Computed values

Compound, Case, Functional, Remark, "Segregation energy E_seg (zero: solute substituting in bulk Al₃Sc, negative: bound) [eV]"
Mn in place of Sc at the Σ11 (113)[11̄0] symmetric tilt boundary of an L1_2 Al₃Sc bicrystal, "substituting on the most open Sc site, one solute atom per 1.11 nm²", r²SCAN, not checked against measurements, 0.20